With LDA, we obtain for MoAs2 (space group C2/m) (+2.4% biaxial strain in the (001) plane) a density of electronic states g(E) within roughly 0.2 eV on either side of the Fermi level of 0.449 states/eV per atom.
With LDA (VWN), we obtain for fluorite-type AuAl2 (+2% uniaxial strain along [110]) a density of electronic states g(E) within roughly 0.2 eV on either side of the Fermi level of 0.306 states/eV per atom and a Fermi velocity averaged over the Fermi surface of 10.71 10⁵ m/s.